Calculated properties

1. K2AmCl8 (C2/m): r2SCAN+rVV10 shifted to the HSE06 gap calculated blueshift of the absorption onset from the bandgap 0.09 eV, direct optical absorption onset E$_{onset}$ at 10 μm⁻¹ 4.11 eV, direct contribution to the absorption coefficient at 589 nm 4.2 per μm, limiting efficiency of a 0.5-micrometre-thick solar cell based on the direct absorption spectrum 22.5 %
2. monoclinic Tl$_{3}$MoCl$_{7}$ (Cm): r2SCAN+U+rVV10 electric field gradient V$_{zz}$ at Mo -13.4 ×10²¹ V/m², EFG asymmetry parameter η at the Mo site 0.10, magnitude of the Mo quadrupole coupling constant 7.10 MHz, highest ν$_{NQR}$(Mo) 2.13 MHz